Simulation summary

| compound | symmetry | case | theory | remark | result |
|---|---|---|---|---|---|
| fragmentation of gaseous TaO(NH2)3 into TaO(NH2)2 and NH2⁻ upon electron capture | - | - | ωB97M-V//ωB97X-D3(BJ) | not checked against measurements | thermochemical onset at 0 K 3.79 eV |
| Ni2Ge | P63/mmc | r2SCAN structure | HSE06 | the lattice has imaginary phonons at 295 K in one or more functionals | Sharvin conductance per unit area through the (0001) plane 0.825 ×10¹⁵ S/m²; Sharvin conductance per unit area through the (10-10) plane 0.935 ×10¹⁵ S/m²; Sharvin conductance per unit area through the (11-20) plane 0.911 ×10¹⁵ S/m²; Sharvin conductance per unit area through the (10-11) plane 0.903 ×10¹⁵ S/m² |
| Si | - | substitutional As impurity neighboring a substitutional As impurity, charge 0, atom: Si with 3 Si at 2.34 to 2.36 Å and 1 As at 2.40 Å, 2.4 Å from the defect | r²SCAN ΔSCF | such values missed their lab check; one k-point can split like atoms by about 0.3 eV; the frozen core may make Si's shifts 10 to 20% too large | ΔE_B(Si 2p) relative to the perfect crystal 0.24 eV; Si 2p BE shift due to initial-state effects, relative to the perfect lattice 0.28 eV; screening contribution to the Si 2p binding-energy shift with respect to the pristine crystal -0.04 eV |
| S vacancy near the interface between amorphous HfO2 and monolayer MoS2, HfO2 on top | - | 1.5 Å into the monolayer MoS2 from interface 2, at a site bonded to 3 Mo, Fermi level at the VBM of monolayer MoS2, against orthorhombic S8 | r²SCAN+rVV10 | one site in one model; a broken-symmetry spin state; not checked against measurements | defect formation energy in charge state -1 4.34 eV |